First-principles data

[PET-OMat-S (machine-learned potential)] inverse Heusler Fe2CoSi, +0.75% biaxial strain in the (001) plane: energy relative to the unstrained cell = 1.080 meV/atom, mean in-plane stress, positive in tension = 2.069 GPa
[DFT (PBEsol)] NaTl2InBr4 in P2/m: volume = 32.9 Å³/atom